First-principles data

According to r2SCAN, an additional Cl atom in a-Ru37Ta37N26 (ensemble average over cells) (remark: not checked against measurements; an unconverged hop may be higher; leaves out a cell with no converged saddle; a learned potential made the glass) has a zero-point shift in the permeation activation energy relative to Cl2(g) of 0.03 eV.